DFT results

r²SCAN predicts that Cr5Si3B (P6_3/mcm) has a fractional change in magnetic moment per fractional change in volume of 4.54 and a hydrostatic bulk modulus of 190 GPa. r²SCAN gives CeMnSi2 (Cmcm) a fractional change in magnetic moment per fractional change in volume of 0.95 and a hydrostatic bulk modulus of 84.1 GPa. r²SCAN predicts that VCrMnRu (F-43m) has a fractional change in magnetic moment per fractional change in volume of 1.30 and a hydrostatic bulk modulus of 164 GPa. r²SCAN+U gives MgMnV2O6 (Cm) a fractional change in magnetic moment per fractional change in volume of 0.21 and a hydrostatic bulk modulus of 125 GPa.